formula & system & theory & remark & result \\
\hline
gas-phase ion-pair formation e⁻ + CoCp(NH3) → Co(NH3)⁺ + Cp⁻ + e⁻ & - & PBE0-D3(BJ)//ωB97X-D3(BJ) & not checked against measurements; an electronic state is unsure & thermochemical threshold energy at 0 K 7.62 eV \\
CF3C(O)CC(CF3)O/Cu(111) adsorption system & - & RPBE//rev-vdW-DF2 & the same calculation in rev-vdW-DF2 missed its lab check & formation energy (against H2O(g), CH4(g), HF(g) and H2(g)) 12.85 eV \\
H-terminated GaN(000-1) & neutral C atom on N's site, H on three top atoms in four, 1.05 nm² cell & HSE06-D3(BJ)//r²SCAN+rVV10 & r2SCAN+rVV10 missed its lab check; the polar slab has an unscreened field & segregation energy from the fifth atomic layer to the top atomic layer (a covered site) (negative if favourable) -0.65 eV; segregation energy from the fifth atomic layer to the top atomic layer (a threefold site) (negative if favourable) -1.01 eV; segregation energy from the fifth atomic layer to the third atomic layer (negative if favourable) -0.37 eV \\
free pair of neutral gallium and iridium atoms & lowest electronic state found, classical scattering by the repulsive part of the potential, by centre-of-mass energy & scalar-relativistic r²SCAN & not checked against measurements & momentum-transfer cross section (at 100 eV) 4.52 Å²; momentum-transfer cross section (at 300 eV) 2.93 Å²; momentum-transfer cross section (at 1000 eV) 1.67 Å²; momentum-transfer cross section (at 3000 eV) 0.944 Å² \\